A (010) slab of Co2PtNi4 [#44] (d_slab = 8.7 Å) was studied in AM05, where its magnetic moment equals 0.95 μB per atom. A 2D sheet of SnO2 was studied in r2SCAN, where its lattice constant a equals 3.196 Å and its height between the outermost atoms equals 1.988 Å. Within r2SCAN, In replacing Au (8-fold site) in Ca2Au3Zn4Sn [#21] (1/9 substitution) is found to have a lattice constant a of 6.066 Å, a lattice constant b of 6.033 Å, a lattice constant c of 11.32 Å, a mean distance from the doped site to its 8 nearest neighbours of 2.920 Å and a change in volume per atom of 1.172 %. Within HSE06, ordered Mg0.5Zn0.5S [#8] is found to have an electron effective mass of 0.23 electron masses. P substituting for O (4-fold site) in K2Al2O3F2 [C2/m] (1 in 12) was studied in r2SCAN+D4 (remark: doubtful: it includes the strain energy of another functional's geometry), where its substitution energy equals 6.79 eV. A neutral Hf vacancy in HfTi2C3 [I4/mmm] (30-atom cell, from the pure elements) was studied in r2SCAN+D3(BJ)+SOC, where its formation energy equals 9.70 eV. Within PBEsol, Y4Zn3Ga [#166] is found to have a density of states within about 0.4 eV of the Fermi level of 0.815 states/eV per atom, a shear modulus (Hill average) of 38.50 GPa, a Young's modulus (Hill average) of 97.31 GPa, an elastic constant C11 of 128.8 GPa, an elastic constant C12 of 43.13 GPa and an elastic constant C13 of 34.19 GPa. Within r2SCAN+D3(BJ)-ATM, Ca3Ga4Si2 [C2/m] is found to have a formation energy of -0.58 eV per atom. K replacing Ca in Ba2CaTaO6 [#12] (1/4 substitution) was studied in optB88-vdW, where its density of states within about 0.4 eV of the Fermi level equals 0.902 states/eV per atom. Within SOGGA, a (110) slab of Pd3In2Sb [#63] (d_slab = 12.2 Å) (remark: doubtful: it includes the strain energy of another functional's geometry) is found to have a surface energy of 1.10 J/m². P substituting for S (site 6 of 7) in W3MoS7Se [Pm] (1 in 28) was studied in HSE06, where its theoretical widest gap near the Fermi level equals 0.985 eV and its theoretical gap between filled and empty levels equals 0.000 eV. A (110) slab of TiTaMoIr [#216] (d_slab = 8.9 Å) was studied in PBEsol, where its work function equals 4.70 eV. Within PET-MAD-S 1.6 (machine-learned potential), Li3Ba2NbN4 [#15] is found to have a volume of 15.2 Å³ per atom. H replacing O (site 2 of 3) in ordered Ba0.5Sr0.5Al2O4 [#44] (3.12% H doping) was studied in r2SCAN, where its lattice constant a equals 8.360 Å, its lattice constant b equals 9.148 Å, its lattice constant c equals 5.126 Å, its mean distance from the doped site to its 2 nearest neighbours equals 1.785 Å and its change in volume per atom equals 1.309 %. Within optPBE-vdW, the (100) surface of Pt2PdNi6 [P42/mnm] (15.3 Å film) is found to have a density of states within about 0.2 eV of the Fermi level of 1.583 states/eV per atom, a spin polarisation near the Fermi level of -66.61 % and a largest spin moment on one atom of 0.804 μB. Neutral vanadium on the Ta site (site 2 of 3) in VTaC2 [#99] (simulation box of 48 atoms) was studied in vdW-DF3-opt1, where its density of states within about 0.4 eV of the Fermi level equals 0.466 states/eV per atom.